{"compound": "zinc-blende GaAs", "space_group": "F-43m", "system": "vacancy of As next to interstitial H, charge +1, spin 1/2, about Cs symmetry, nucleus: As with 4 Ga at 2.44 to 2.48 Å, 2.48 Å from the atom with the most spin, mean of 2 alike", "method": "HSE06", "remark": "this charge is never the stable one", "C_Q(⁷⁵As) [MHz]": 21.4, "asymmetry parameter of the electric-field-gradient (EFG) tensor": 0.60, "Voronoi spin population of the atom [electrons]": 0.040, "N_s↑ − N_s↓ in the atom's PAW sphere [electrons]": 0.003, "l = 1 component of the spin population in the atom's PAW sphere [electrons]": 0.015, "d-orbital spin population in the atom's PAW sphere [electrons]": 0.002}